formula & case & theory & remark & thermodynamic threshold (T = 0 K) [eV] \\
\hline
gas-phase dissociative ionization e⁻ + TeMe(NHMe) → Te(NHMe) + CH3⁺ + 2 e⁻ & - & CCSD(T)//ωB97X-D3(BJ) & not checked against measurements & 11.95 \\
gas-phase EI fragmentation pathway CrOCl₂ + e⁻ → CrOCl + Cl⁺ + 2e⁻ & - & B2GP-PLYP-D3(BJ)//ωB97X-D3(BJ) & not checked against measurements; spin-contaminated & 16.88 \\
gas-phase dissociative ionization e⁻ + Ru(C4H6)(CO)3 → Ru(CO)3 + 1,3-C4H6⁺ + 2 e⁻ & ligand: butadiene & r2SCAN-D4//ωB97X-D3(BJ) & not checked against measurements & 11.37 \\
the gas-phase ion-pair formation e⁻ + AgCl(CO) → AgCl⁻ + CO⁺ + e⁻ & - & CCSD(T)//ωB97X-D3(BJ) & not checked against measurements & 13.57 \\
gas-phase dissociative electron attachment e⁻ + HfCp2(OH)2 → HfCp2(OH)⁻ + OH & - & PBE0-D3(BJ)//ωB97X-D3(BJ) & not checked against measurements & 4.67 \\
gas-phase ion-pair formation e⁻ + PH2(NHMe) → PH(NHMe)⁺ + H⁻ + e⁻ & - & PBE0-D3(BJ)//ωB97X-D3(BJ) & not checked against measurements & 9.56 \\
the gas-phase dissociative electron attachment e⁻ + Sn(tBu)(NMe2) → Sn(NMe2)⁻ + tBu & - & PBE0-D3(BJ)//ωB97X-D3(BJ) & not checked against measurements & 1.06 \\
gas-phase dissociative ionization e⁻ + MoCpF2 → MoF2⁺ + Cp + 2 e⁻ & - & ωB97M-V//ωB97X-D3(BJ) & not checked against measurements; a ground state's spin is unsure & 12.24 \\
reaction HfCl₃(OH)(g) + e⁻ → HfCl₃⁺(g) + OH⁻(g) + e⁻ & - & r2SCAN-D4//ωB97X-D3(BJ) & not checked against measurements & 11.84 \\
gas-phase dissociative ionization e⁻ + Mo(PMe3)2 → Mo(PMe3) + PMe3⁺ + 2 e⁻ & - & B2GP-PLYP-D3(BJ)//ωB97X-D3(BJ) & not checked against measurements; a ground state's spin is unsure & 8.91 \\
gas-phase ion-pair formation e⁻ + Mo(dmae)2 → Mo(dmae)⁺ + dmae⁻ + e⁻ & dmae: 2-dimethylaminoethoxo & PBE0-D3(BJ)//ωB97X-D3(BJ) & not checked against measurements; a ground state's spin is unsure & 8.62 \\
dissociative electron ionisation of an isolated ZnI₂ molecule into ZnI⁺, atomic iodine and 2 outgoing electrons & - & PBE0-D3(BJ)//ωB97X-D3(BJ) & not checked against measurements & 11.52 \\
gas-phase ion-pair formation e⁻ + SH(OEt) → S(OEt)⁺ + H⁻ + e⁻ & - & PBE0-D3(BJ)//ωB97X-D3(BJ) & not checked against measurements & 11.16 \\
the gas-phase dissociative electron attachment e⁻ + AlOCl → AlO + Cl⁻ & - & CCSD(T)//ωB97X-D3(BJ) & not checked against measurements & 0.87 \\
dissociative electron attachment to gas-phase HfCl₄(CO) yielding HfCl₃(CO)⁻ + Cl & - & ωB97M-V//ωB97X-D3(BJ) & not checked against measurements & 2.56 \\
the gas-phase dissociative electron attachment e⁻ + Al(OiPr)2 → Al(OiPr) + OiPr⁻ & - & ωB97M-V//ωB97X-D3(BJ) & not checked against measurements & 0.85 \\